According to DFT-r2SCAN, Rb2LiSeI (P4/nmm, no. 129) has a ΔE_f of -1.46 eV per atom.
At the r2SCAN+rVV10 level, orthorhombic lithium hexafluoroaluminate shows a volume of 9.2 Å3/atom.
At the DFT-PBEsol level, BaNiSn3 (I4mm, no. 107) shows an intrinsic resistivity at 300 K of 19.3 μΩ·cm.
According to r2SCAN+rVV10, Rb2BeTiO4 (Cm, no. 8) has a calculated density of 4.07 g/cm³ and a cohesive energy per atom of 5.45 eV per atom.
According to DFT-r2SCAN, HgNbS2 (P-6m2, no. 187) (wavelength: 633, thickness: 10) has a CIELAB red–green component of 1, a CIELAB yellow-blue coordinate b* of -10, a chroma √(a*² + b*²) of 10, a solar-weighted absorptance of a planar surface of 61 %, a visible light transmittance of a film 10 nm thick of 56 % and a width of the energy window where the principal components of Re ε differ in sign of 0.00 eV.
According to DFT-r2SCAN, AcBeSnH (P3m1, no. 156) has a ΔE_f of -0.63 eV per atom.
At the phonons alone in PBEsol, at 300 K level, antifluorite diberyllium boride (Fm-3m, no. 225) shows an electron λ_mfp(300 K) of 14.4 nm.
According to r2SCAN+rVV10, CsInBr3 (Fm-3m, no. 225) has a conduction-band effective mass of 0.24 m_e.
According to r2SCAN+rVV10, WO2I2 (C2/c) has a computed band gap of 0.00 eV.
At the DFT-HSE06 level, LiYSe2 (P3m1, no. 156) shows a computed band gap of 1.07 eV.
According to DFT-PBEsol, ordered Mg0.25Cd0.75Ag (R-3m, no. 166) (wavelength: 633, thickness: 10) has a CIELAB yellow-blue coordinate b* of -3, a chroma √(a*² + b*²) of 3, a solar-weighted absorptance of a planar surface of 18 %, a visible light transmittance of a film 10 nm thick of 24 %, a width of the energy window where the principal components of Re ε differ in sign of 0.00 eV and a reflectance difference between polarizations at 633 nm of 5 points.
At the r2SCAN+rVV10 level, Li5B2 (R-3m, no. 166) shows a volume of 15.3 Å3/atom.